DFT results

rev-vdW-DF2//r2SCAN+rVV10 run on Ge(100)-p(2×2) + 4.7 Cl/nm², adsorbed on the bare buckled-dimer surface, reaction HCl(g) → Cl(surface) + 1/2 H2(g), 1.28 nm² cell (remark: r2SCAN+rVV10 missed its lab check on metals) finished: average ΔE of reaction over the coverage range from zero to the present coverage = -1.12 eV
rev-vdW-DF2//r2SCAN+rVV10 run on clean Pt(110) surface after uptake of 6.9 Cl atoms/nm², reaction HCl(g) → Cl(surface) + 1/2 H2(g), 0.87 nm² cell (remark: r2SCAN+rVV10 missed its lab check; its electronic state is in doubt; r2SCAN+rVV10's magnetism here may be an artefact) finished: average ΔE of reaction over the coverage range from zero to the present coverage = -0.89 eV
RPBE//r2SCAN+rVV10 run on F-terminated rutile SnO2(110) (terminal fluorine 4.7 nm⁻², bridging fluorine 4.7 nm⁻²) with HF then adsorbed at a coverage of 1.6 nm⁻², reaction HF(g) → HF(surface, split or whole), 1.29 nm² cell (remark: not checked against measurements; sensitive to the slab's thickness) finished: average ΔE of reaction over the coverage range from zero to the present coverage = -0.01 eV, mean reaction energy between 0.8 nm⁻² and this coverage = -0.01 eV
RPBE//r2SCAN+rVV10 run on Cl-covered NiAl(110) at a coverage of 8.7 Cl atoms/nm², starting from the clean surface, reaction Cl(g) → Cl(surface), 0.92 nm² cell (remark: r2SCAN+rVV10 missed its lab check) finished: average ΔE of reaction over the coverage range from zero to the present coverage = -2.81 eV
r2SCAN+rVV10 run on initially bare Al(111), after adsorbing 4.8 Cl per nm², reaction 1/2 Cl2(g) → Cl(surface), 0.83 nm² cell (remark: this method missed its lab check; a rebuilt layer, which a real surface needn't reach) finished: average ΔE of reaction over the coverage range from zero to the present coverage = -2.27 eV, mean reaction energy between 3.6 nm⁻² and this coverage = -2.51 eV
RPBE//r2SCAN+rVV10 run on clean Ag(100) surface after uptake of 6.0 Cl atoms/nm², reaction Cl(g) → Cl(surface), 1.33 nm² cell (remark: r2SCAN+rVV10 missed its lab check) finished: average ΔE of reaction over the coverage range from zero to the present coverage = -2.62 eV
r2SCAN+rVV10 run on clean Ru(0001) surface after uptake of 15.9 Br atoms/nm², reaction Br(g) → Br(surface), 0.76 nm² cell (remark: this method missed its lab check; a rebuilt layer, which a real surface needn't reach) finished: average ΔE of reaction over the coverage range from zero to the present coverage = -2.46 eV
r2SCAN+rVV10 run on hydroxylated anatase TiO2(001), with 4.7 terminal OH per nm², after replacing 0.8 OH per nm² by Br, reaction OH(surface) + HBr(g) → Br(surface) + H2O(g), 1.28 nm² cell (remark: not checked against measurements; a rebuilt layer, which a real surface needn't reach) finished: average ΔE of reaction over the coverage range from zero to the present coverage = -0.10 eV
RPBE//r2SCAN+rVV10 run on Si0.5Ge0.5(100)(2×1) with one H per dimer atom, after H-to-F exchange of 4.9 H/nm², reaction H(surface) + 1/2 F2(g) → F(surface) + 1/2 H2(g), 1.23 nm² cell (remark: r2SCAN+rVV10 missed its lab check on metals; a rebuilt layer, which a real surface needn't reach; one random arrangement of the alloy) finished: average ΔE of reaction over the coverage range from zero to the present coverage = -3.47 eV
RPBE//r2SCAN+rVV10 run on clean Ni(111) surface after uptake of 14.4 Cl atoms/nm², reaction Cl(g) → Cl(surface), 0.62 nm² cell (remark: r2SCAN+rVV10 missed its lab check; a rebuilt layer, which a real surface needn't reach; its electronic state is in doubt) finished: average ΔE of reaction over the coverage range from zero to the present coverage = -2.15 eV
HSE06//r2SCAN+rVV10 run on fluorinated bixbyite In2O3(111), with 3.4 bridging F per nm², after replacing 1.1 O per nm² by 2 F each, reaction O(surface) + F2(g) → 2 F(surface) + 1/2 O2(g), 1.78 nm² cell (remark: not checked against measurements) finished: average ΔE of reaction over the coverage range from zero to the present coverage = -4.39 eV
RPBE//r2SCAN+rVV10 run on F-substituted α-MoO3(010) (initially bare, 5.4 O replaced per nm², 2 F per replaced O), reaction O(surface) + F2(g) → 2 F(surface) + 1/2 O2(g), 1.29 nm² cell (remark: not checked against measurements; a rebuilt layer, which a real surface needn't reach; the slab may be too thin) finished: average ΔE of reaction over the coverage range from zero to the present coverage = -3.45 eV
r2SCAN+rVV10 run on initially bare monoclinic HfO2(-111), after adsorbing 0.8 HBr per nm², reaction HBr(g) → HBr(surface, split or whole), 1.31 nm² cell (remark: not checked against measurements) finished: average ΔE of reaction over the coverage range from zero to the present coverage = -2.31 eV
HSE06//r2SCAN+rVV10 run on AlN(10-10), with one OH on each top Al and one H on each top N, after replacing 2.2 OH per nm² by F, reaction OH(surface) + 1/2 F2(g) → F(surface) + 1/2 O2(g) + 1/2 H2(g), 0.93 nm² cell (remark: not checked against measurements; the starting surface has a lower form) finished: average ΔE of reaction over the coverage range from zero to the present coverage = -0.77 eV
RPBE//r2SCAN+rVV10 run on restructured surface of fluorine-containing amorphous Al2O3 following exchange of 5.4 oxygen atoms per nm² for 2 F apiece, reaction O(surface) + 2 HF(g) → 2 F(surface) + H2O(g), 1.11 nm² cell (remark: not checked against measurements; a rebuilt layer, which a real surface needn't reach; one patch of a glass that a learned potential made) finished: average ΔE of reaction over the coverage range from zero to the present coverage = -0.93 eV, mean reaction energy between 3.6 nm⁻² and this coverage = -0.43 eV
r2SCAN+rVV10 run on GaN(0001), with OH on three in four of the top Ga atoms and H2O on the rest, after replacing 2.9 OH per nm² by Br, reaction OH(surface) + HBr(g) → Br(surface) + H2O(g), 1.05 nm² cell (remark: not checked against measurements; a rebuilt layer, which a real surface needn't reach; the polar slab has an unscreened field; the starting surface has a lower form) finished: average ΔE of reaction over the coverage range from zero to the present coverage = -0.63 eV, mean reaction energy between 1.0 nm⁻² and this coverage = -0.56 eV
RPBE//r2SCAN+rVV10 run on initially bare W(110), after adsorbing 3.5 F per nm², reaction 1/2 F2(g) → F(surface), 0.85 nm² cell (remark: r2SCAN+rVV10 missed its lab check) finished: average ΔE of reaction over the coverage range from zero to the present coverage = -3.54 eV, mean reaction energy between 1.2 nm⁻² and this coverage = -3.55 eV
rev-vdW-DF2//r2SCAN+rVV10 run on clean Cu(111) surface after uptake of 9.1 Cl atoms/nm², reaction 1/2 Cl2(g) → Cl(surface), 0.66 nm² cell (remark: r2SCAN+rVV10 missed its lab check) finished: average ΔE of reaction over the coverage range from zero to the present coverage = -1.59 eV, mean reaction energy between 6.1 nm⁻² and this coverage = -0.84 eV
r2SCAN+rVV10 run on initially bare Mo(110), after adsorbing 14.3 N per nm², reaction NH3(g) → N(surface) + 3/2 H2(g), 0.84 nm² cell (remark: this method missed its lab check; a rebuilt layer, which a real surface needn't reach) finished: average ΔE of reaction over the coverage range from zero to the present coverage = -0.45 eV
RPBE//r2SCAN+rVV10 run on hydroxylated β-Ga2O3(010) surface (5.8 terminal OH nm⁻², 5.8 bridging OH nm⁻²) after substitution of Br for 0.7 OH nm⁻², reaction OH(surface) + HBr(g) → Br(surface) + H2O(g), 1.37 nm² cell (remark: not checked against measurements) finished: average ΔE of reaction over the coverage range from zero to the present coverage = -0.61 eV
HSE06//r2SCAN+rVV10 run on wurtzite ZnO(0001) hydroxylated with 5.6 bridging OH per nm², after adsorption of 0.9 HF per nm², reaction HF(g) → HF(surface, split or whole), 1.08 nm² cell (remark: not checked against measurements; a rebuilt layer, which a real surface needn't reach; the polar slab has an unscreened field) finished: average ΔE of reaction over the coverage range from zero to the present coverage = -1.66 eV
rev-vdW-DF2//r2SCAN+rVV10 run on Si(100)-(2×1), with one H on each dimer atom, after replacing 3.4 H per nm² by F, reaction H(surface) + HF(g) → F(surface) + H2(g), 1.18 nm² cell (remark: r2SCAN+rVV10 missed its lab check on metals) finished: average ΔE of reaction over the coverage range from zero to the present coverage = -0.97 eV, mean reaction energy between 1.7 nm⁻² and this coverage = -0.96 eV
HSE06//r2SCAN+rVV10 run on β-Si3N4(0001) terminated by 6.0 NH2 and 6.0 NH per nm², after substitution of 4.0 NH2 per nm² by F, reaction NH2(surface) + HF(g) → F(surface) + NH3(g), 1.50 nm² cell (remark: not checked against measurements) finished: average ΔE of reaction over the coverage range from zero to the present coverage = -1.07 eV, mean reaction energy between 2.0 nm⁻² and this coverage = -1.03 eV
r2SCAN+rVV10 run on initially bare RuAl(110), after adsorbing 12.0 S per nm², reaction 1/2 S2(g) → S(surface), 1.00 nm² cell (remark: this method missed its lab check; a rebuilt layer, which a real surface needn't reach; r2SCAN+rVV10's magnetism here may be an artefact) finished: average ΔE of reaction over the coverage range from zero to the present coverage = -2.32 eV, mean reaction energy between 8.0 nm⁻² and this coverage = -1.26 eV
HSE06//r2SCAN+rVV10 run on hydroxylated bixbyite Y2O3(111), with 3.1 bridging OH per nm², after replacing 2.1 OH per nm² by Cl, reaction OH(surface) + HCl(g) → Cl(surface) + H2O(g), 1.94 nm² cell (remark: not checked against measurements) finished: average ΔE of reaction over the coverage range from zero to the present coverage = -0.93 eV, mean reaction energy between 1.0 nm⁻² and this coverage = -0.76 eV
r2SCAN+rVV10 run on initially bare TiN(100), after adsorbing 16.8 Cl per nm², reaction HCl(g) → Cl(surface) + 1/2 H2(g), 0.71 nm² cell (remark: not checked against measurements; a rebuilt layer, which a real surface needn't reach; the slab may be too thin) finished: average ΔE of reaction over the coverage range from zero to the present coverage = -0.81 eV
HSE06//r2SCAN+rVV10 run on diamond(100)(2×1) + 7.9 H/nm², adsorbed on the bare symmetric-dimer surface, reaction H(g) → H(surface), 1.01 nm² cell (remark: r2SCAN+rVV10 missed its lab check on metals; r2SCAN+rVV10's magnetism here may be an artefact) finished: average ΔE of reaction over the coverage range from zero to the present coverage = -4.38 eV
r2SCAN+rVV10 run on 4H-SiC(0001), with one H on each top Si atom, after adsorbing 12.2 H per nm², reaction H(g) → H(surface), 0.98 nm² cell (remark: this method missed its lab check on metals; a rebuilt layer, which a real surface needn't reach; on the hexagonally stacked one of this polytype's two terraces) finished: average ΔE of reaction over the coverage range from zero to the present coverage = -2.13 eV
RPBE//r2SCAN+rVV10 run on Cl/c-TaN(100) (cubic phase) with 15.6 Cl atoms nm⁻² adsorbed on the originally clean surface, reaction HCl(g) → Cl(surface) + 1/2 H2(g), 0.77 nm² cell (remark: not checked against measurements; a rebuilt layer, which a real surface needn't reach; r2SCAN+rVV10's magnetism here may be an artefact; the slab may be too thin; the starting surface has a lower form) finished: average ΔE of reaction over the coverage range from zero to the present coverage = -0.98 eV
r2SCAN+rVV10 run on rearranged form of bare C54-TiSi2(001), after adsorbing 11.5 H per nm², reaction 1/2 H2(g) → H(surface), 1.57 nm² cell (remark: not checked against measurements; a rebuilt layer, which a real surface needn't reach) finished: average ΔE of reaction over the coverage range from zero to the present coverage = -0.19 eV, mean reaction energy between 7.7 nm⁻² and this coverage = -0.18 eV
rev-vdW-DF2//r2SCAN+rVV10 run on hydroxylated monoclinic ZrO2(-111), with 4.5 bridging OH per nm², after replacing 3.0 OH per nm² by F, reaction OH(surface) + 1/2 F2(g) → F(surface) + 1/2 O2(g) + 1/2 H2(g), 1.33 nm² cell (remark: not checked against measurements) finished: average ΔE of reaction over the coverage range from zero to the present coverage = -0.77 eV
HSE06//r2SCAN+rVV10 run on α-cristobalite SiO2(101) with 4.9 single silanols per nm², after replacing 1.2 OH per nm² by Cl, reaction OH(surface) + 1/2 Cl2(g) → Cl(surface) + 1/2 O2(g) + 1/2 H2(g), 1.63 nm² cell (remark: not checked against measurements) finished: average ΔE of reaction over the coverage range from zero to the present coverage = 1.81 eV